| compound | case | functional | remark | result |
|---|---|---|---|---|
| (CH3)3CNH2 on Mo(110) in the presence of preadsorbed acac (2.3 ligands/nm²) | 1.75 nm² cell, acac: acetylacetonate | RPBE//rev-vdW-DF2 | the same calculation in rev-vdW-DF2 missed its lab check on clean surfaces; the layer has a lower arrangement that the search missed | binding energy to the surface (negative if bound) 0.69 eV |
| Ru(cymene)(tmm) adsorbed on Ru(0001) precovered with 3.8 NH per nm² | 1.59 nm² cell, cymene: p-cymene, tmm: trimethylenemethane | r2SCAN+rVV10//rev-vdW-DF2 | the same calculation in rev-vdW-DF2 missed its lab check on clean surfaces | binding energy to the surface (negative if bound) -1.40 eV; adsorption energy difference from the bare surface (positive if weaker) 0.88 eV |
| HCl* on CsCl-structured RuSi(110), Ru/Si-terminated, precovered with 7.2 Cl nm⁻² | 0.97 nm² cell | r2SCAN+rVV10//rev-vdW-DF2 | the same calculation in rev-vdW-DF2 missed its lab check on clean surfaces; an adsorbed state may be short-lived | binding energy to the surface (negative if bound) -0.45 eV |
| NH2 on Si(111) terminated by one F atom per surface Si atom | coverage 0.87 per nm², intact | r2SCAN+rVV10 | not checked against measurements; an idealized termination | ΔE_ads (negative means binding) -1.87 eV |
| H2 on the Si-terminated PtSi(011) surface (axes b < a < c) with a precoverage of 6.3 Cl per nm² | 1.58 nm² cell | r2SCAN+rVV10//rev-vdW-DF2 | the same calculation in rev-vdW-DF2 missed its lab check on clean surfaces | binding energy to the surface (negative if bound) -0.03 eV |
| Al(CH3CH(CH2)CH3)2(dmap) adsorbed on Al-terminated NiAl(100) | dmap: 1-dimethylamino-2-propoxide | r2SCAN+rVV10//rev-vdW-DF2 | the same calculation in rev-vdW-DF2 missed its lab check | binding energy to the surface (negative if bound) -2.76 eV; formation energy w.r.t. Al(s) + CH4(g) + H2O(g) + NH3(g) + H2(g) 6.43 eV |
| C2H6 bound to hydroxylated monoclinic HfO2(001), areal density of bridging OH 7.6/nm² | coverage 0.95 per nm², intact | r2SCAN+rVV10 | not checked against measurements | ΔE_ads (negative means binding) -0.34 eV |
| pyridine adsorbed on AlN(0001), with three F for every four top Al atoms | coverage 1.00 per nm², intact | r2SCAN+rVV10 | not checked against measurements; the slab has an unscreened polarization field; a bond of the surface opens | ΔE_ads (negative means binding) -2.43 eV |
| Ir(MeCp)(cod) adsorbed on Ir(100) | cod: 1,5-cyclooctadiene | rev-vdW-DF2 | this method missed its lab check | binding energy to the surface (negative if bound) -1.70 eV; formation energy relative to Ir(s), CH4(g) and H2(g) 13.09 eV |
| adsorbed AlH3(N(CH3)3) on Al3Sc(111) with mixed Al/Sc termination and a precoverage of 3.4 N(CH3)2 per nm² | 1.16 nm² cell | optB88-vdW//rev-vdW-DF2 | the same calculation in rev-vdW-DF2 missed its lab check on clean surfaces; the layer rearranges into a higher form than its reference, and a lower one may exist; an adsorbed state may be short-lived | binding energy to the surface (negative if bound) -0.57 eV |
| Al(CH3)2Cl adsorbed on aluminum-terminated RuAl(100) with a precoverage of 3.1 cyclopentadienyl per nm² | 1.61 nm² cell | RPBE//rev-vdW-DF2 | the same calculation in rev-vdW-DF2 missed its lab check on clean surfaces | binding energy to the surface (negative if bound) -0.11 eV |
| SiH4 adsorbed on silicon-terminated CoSi2(111) with a precoverage of 2.7 cyclopentadienyl per nm² | 1.49 nm² cell | rev-vdW-DF2 | this method missed its lab check on clean surfaces; the search may have missed a lower arrangement of the layer | binding energy to the surface (negative if bound) -0.25 eV |
| CH2CCHCCH on the Al/Cu-terminated η2-CuAl(001) surface, with a the longest and b the shortest cell axis | - | r2SCAN+rVV10//rev-vdW-DF2 | the same calculation in rev-vdW-DF2 missed its lab check | binding energy to the surface (negative if bound) -3.07 eV; E_f (vs. CH4(g), H2(g)) 7.27 eV |
| HNMe2 adsorbed on Ge(111), with one H on each top Ge atom | coverage 0.80 per nm², intact | ωB97M-V//r2SCAN+rVV10 | not checked against measurements | ΔE_ads (negative means binding) -0.33 eV |
| HI adsorbed on Rh(111) precovered with 2.5 Me-amd per nm² | 1.57 nm² cell, Me-amd: N,N'-dimethylacetamidinate | r2SCAN+rVV10//rev-vdW-DF2 | the same calculation in rev-vdW-DF2 missed its lab check on clean surfaces; the slab's lower magnetic state isn't used | binding energy to the surface (negative if bound) -0.91 eV |
| Ni(CH2CHCH2)2 on the Ni/Si-terminated (111) surface of NiSi at an initial CH2CHCH2 coverage of 1.7 nm⁻² | 1.16 nm² cell | RPBE//rev-vdW-DF2 | the same calculation in rev-vdW-DF2 missed its lab check on clean surfaces; the layer rearranges into a higher form than its reference, and a lower one may exist | binding energy to the surface (negative if bound) -0.39 eV |
| SiH3(NiPr2) on GaN(0001) where each top Ga atom carries either NH2 (three in four) or NH3 (one in four) | coverage 0.95 per nm², intact | RPBE-D3//r2SCAN+rVV10 | not checked against measurements; the slab has an unscreened polarization field | ΔE_ads (negative means binding) -0.53 eV |
| TaCl5 adsorbed on Si-terminated TaSi2(10-12) precovered with 13.8 H per nm² | 1.53 nm² cell | optB88-vdW//rev-vdW-DF2 | the same calculation in rev-vdW-DF2 missed its lab check on clean surfaces | binding energy to the surface (negative if bound) -1.11 eV |
| WF6 adsorbed on α-Al2O3(0001) fluorinated to 5.1 terminal (μ1) F and 5.1 bridging F per nm² | coverage 0.73 per nm², intact | r2SCAN+rVV10 | not checked against measurements | ΔE_ads (negative means binding) -0.72 eV |
| CH2NCCH* on Al/Cu-terminated θ-CuAl2(101) | - | r2SCAN+rVV10//rev-vdW-DF2 | the same calculation in rev-vdW-DF2 missed its lab check | binding energy to the surface (negative if bound) -3.00 eV; reaction energy to form it from the gases CH4, NH3 and H2 5.02 eV |
| trisilylamine adsorbed on clean In0.5Ga0.5As(110) | coverage 0.69 per nm², intact | r2SCAN+rVV10 | this method missed its lab check; the alloy is an ordered stand-in | ΔE_ads (negative means binding) -0.77 eV |
| SiHMe3 adsorbed on hydroxylated bixbyite In2O3(111), with 3.4 bridging OH per nm² | coverage 0.56 per nm², intact | RPBE-D3//r2SCAN+rVV10 | not checked against measurements; at best metastable, as a reacted form is lower in r2SCAN+rVV10 | ΔE_ads (negative means binding) -0.65 eV |
| SiCl3I surface species on tetragonal MoSi2(110) with Mo and Si in the outermost layer | - | optB88-vdW//rev-vdW-DF2 | the same calculation in rev-vdW-DF2 missed its lab check | binding energy to the surface (negative if bound) -2.32 eV; energy of formation from HCl(g), SiH4(g), HI(g) and H2(g) -5.41 eV |
| MeOH adsorbed on α-cristobalite SiO2(101) with 4.9 NH2 per nm² | coverage 0.61 per nm², intact | rev-vdW-DF2//r2SCAN+rVV10 | not checked against measurements; the surface is metastable, as it has a lower form | ΔE_ads (negative means binding) -0.55 eV |
| Co(CO)3(NO) adsorbed on Co/Si-terminated CoSi(100) precovered with 3.4 CO per nm² | 1.17 nm² cell | optB88-vdW//rev-vdW-DF2 | the same calculation in rev-vdW-DF2 missed its lab check on clean surfaces; an adsorbed state may be short-lived; it may split as it lands | binding energy to the surface (negative if bound) -2.06 eV |
| SiH3Cl adsorbed on the N(CH3)2-precovered Si-terminated Mo3Si(110) surface (3.7 N(CH3)2/nm²) | 1.35 nm² cell | rev-vdW-DF2 | this method missed its lab check on clean surfaces; an adsorbed state may be short-lived; the search may have missed a lower arrangement of the layer | binding energy to the surface (negative if bound) -1.25 eV; adsorption energy difference from the bare surface (positive if weaker) 0.32 eV |
| CH3NC(CH3)NCH2 adsorbed on Al-terminated Ni2Al3(10-11) | - | rev-vdW-DF2 | this method missed its lab check | binding energy to the surface (negative if bound) -4.07 eV; reaction energy to form it from the gases CH4, NH3 and H2 2.07 eV |